First-principles data

1. H-terminated Si(100)-(2×1) (one H per dimer atom) after addition of 3.4 HCl per nm², recoil ejection of SiCl3 from the surface, kick along the outward normal to the group SiCl3 as a whole, which has 1 Si-Si bond to the surface and whose Si lies 1.19 Å below the highest atom, 1.18 nm² cell at 0 K: HSE06 on r2SCAN geometries (remark: the same calculation in r2SCAN missed its lab check on differences between elements' cohesive energies) rigid separation energy of neutral SiCl<sub>3</sub> from the surface (no atoms relaxed) 2.86 eV